DFT results

Calculations on a free-standing (100) film of 8 cation layers cut from tetragonal (P42/nmc) Hf0.5Zr0.5O2 (indexed on a 3.6 × 3.6 × 5.2 Å cell, Hf and Zr in alternate planes, with 3 × (O replaced by NH) on each face per 37 Å² cell) with HSE06 on r²SCAN+rVV10 geometries (remark: not checked against measurements; it may have no barrier to the lower form; only metastable) yield an E_surf (mean of both faces, relative to the crystal and free NH3 and H2O at 0 K) of 2.60 J/m² and a total energy referenced to the monoclinic (P21/c) bulk crystal and isolated NH3 and H2O at T = 0 K of 877.6 meV per cation.
With PBEsol on r²SCAN+rVV10 geometries, we obtain for a free-standing (100) slab of antipolar orthorhombic (Pbca) HfO2 with 5 cation layers (indexed on a 10.0 × 5.2 × 5.0 Å cell, bare) (remark: not checked against measurements) an E_surf (mean of both faces) of 2.04 J/m², a relative energy with the bulk monoclinic (P21/c) phase set to zero of 711.8 meV per cation, a bulk energy of the parent phase with respect to monoclinic P21/c bulk of 42.3 meV per cation and a magnitude of the vacuum potential step across the slab of 0.19 eV.
Calculations on a free-standing (010) slab of antipolar orthorhombic (Pbca) ZrO2 with 6 cation layers (indexed on a 10.1 × 5.3 × 5.1 Å cell, at +3% biaxial strain, bare) with LDA on r²SCAN+rVV10 geometries (remark: not checked against measurements; it may have no barrier to the lower form; only metastable) yield an E_surf (mean of both faces, relative to the equally strained crystal) of 1.50 J/m², a relative energy (unstrained monoclinic P21/c bulk taken as zero) of 570.6 meV per cation and a magnitude of the vacuum potential step across the slab of 0.00 eV.